First-principles data

optB88-vdW//rev-vdW-DF2 gives CH2CH(CH2)O* → CH2CHCH2* + O* on Rh(211) (remark: not checked against measurements) a ΔrE for separately adsorbed species of -1.43 eV.

rev-vdW-DF2 gives *SiF2 → *SiF + *F on the Si/Ti-terminated Ti5Si3(0001) facet (remark: not checked against measurements; the program warned about an electronic state) a ΔrE for separately adsorbed species of -0.64 eV.

r²SCAN+rVV10//rev-vdW-DF2 predicts that the elementary step cyclo[CH(SiCl3)CHCHCHCH]* ⟶ cyclo[CH(SiCl2)CHCHCHCH]* + Cl* on the Si-terminated (111) facet of TiSi2 in the C54 structure (remark: not checked against measurements) has a ΔrE for separately adsorbed species of -0.33 eV.

RPBE//rev-vdW-DF2 predicts that the reaction AlCpI* → Al(Cp)* + I* on Al-terminated Al3Ta(110) (remark: this method puts whole depositions too far uphill) has a ΔrE for separately adsorbed species of 0.14 eV.